rhombohedral LaGaO<sub>3</sub> / revPBE+D3(BJ) / calculated band gap: 3.8 eV; vs lab value: LaGaO3 (orthorhombic perovskite, Pnma): band gap = 4.4 eV
Y3AlN4 in R-3m, (11-20) surface, 5.0 Å film / HSEsol / calculated band gap: 0.9 eV
Pb<sub>6</sub>S<sub>5</sub>Se in C2/m, #12 / HSE06@PBE / calculated band gap: 0.6 eV
hexagonal ZnS, (11-20) facet, 7.7-Å-thick slab / PBE+D3 / calculated band gap: 2.7 eV; vs lab value: bulk ZnS (2H, P63mc): band gap = 3.91 eV (2 K, gap at Gamma)
ordered InSe<sub>0.5</sub>S<sub>0.5</sub> in R3m, #160 / LDA / calculated band gap: 0.3 eV
ZrN, (10-10) film, about 8 Å thick, with Ta for the outermost Zr / HSE06 / calculated band gap: 0.0 eV
Be<sub>2</sub>PI in R3m, #160, two-dimensional structure, 2-layer-thick film / PBE+D3(BJ) / calculated band gap: 0.6 eV
quartz-type GeO<sub>2</sub>, (0001) facet, 9.5-Å-thick slab / PBE0@PBE / calculated band gap: 5.3 eV; vs lab value: bulk GeO2 (hexagonal, quartz type, P3121): band gap = 6.6 eV